{"formula": "α-cristobalite SiO₂(101), θ(F) = 4.9 nm⁻²", "case": "ligand transfer F* + Ga(CH3)3 → CH3* + GaF(CH3)2, which hands CH3 to a top Si atom (originally bonded to 3 O and 1 F), surface unit cell of 1.63 nm²", "xc": "ωB97M-V//r2SCAN+rVV10 with a CCSD(T) cluster correction", "remark": "not checked against measurements", "adsorption energy before reaction (negative if bound) [eV]": -0.40, "reaction energy (from the separated reactants to the separated products) [eV]": 0.10, "reaction energy (from the separated reactants to the adsorbed products, before desorption) [eV]": -0.26, "desorption energy of the gaseous product [eV]": 0.37}
{"formula": "Si(110) surface covered with adsorbed hydrogen", "case": "reaction Si2H6(g) + H* → Si2H5* + H2(g) (exchange with a surface group; the molecule's Si atom gives one of its own H atoms to the leaving group, and takes the surface's) at a surface Si atom, surface cell area 1.25 nm²", "xc": "HSE06-D3(BJ)//r2SCAN+rVV10", "remark": "not checked against measurements", "adsorption energy before reaction (negative if bound) [eV]": -0.33, "reaction energy (from the separated reactants to the separated products) [eV]": -0.40, "reaction energy (from the separated reactants to the adsorbed products, before desorption) [eV]": -0.46, "desorption energy of the gaseous product [eV]": 0.06}